DFT results

diplatinum silicide (I4/mmm), (101) facet, 9.8-Å-thick slab | GGA-PBEsol | surface formation energy 1.53 J/m2
CoCuSi2, thin (010)-oriented layer, ~12 Å thick, indexed on the ordered crystal's axes, outermost Cu replaced by Au | GGA-PBE | mean nearest-neighbour distance 2.330 angstrom | z_max − z_min of the atomic positions 10.78 angstrom | separation between a replacement atom and the closest atom in the rest of the thin film 2.496 angstrom
Na4O8SSe (F222) | GGA-PBEsol | electron band mass 0.66 m_0
tetragonal barium peroxide, (001) facet, 13.5-Å-thick slab | GGA-PBEsol | ionization potential (IP) 4.40 eV
MoS6W2, neutral vacancy on the sulfur sublattice (V(S)) (next to 2 Mo and 1 W) in a sheet, 27-atom supercell | HSE06@PBE | calculated max. energy gap near EF 1.503 eV | calculated energy gap between occupied and unoccupied states 1.503 eV
body-centered tetragonal lithium boron nitride, silicon-for-nitrogen substitution (Si(N)), sublattice concentration 1/8 | GGA-PBE (remark: doubtful) | total spin moment per cell 0.500 μB | max. atomic spin moment ms 0.099 μB
AlInSb2 (C2) | GGA-PBE | volume per atom 33.2 Å³ per atom
Cu2Pt (P21/m) | WC | calculated bandgap 0.00 eV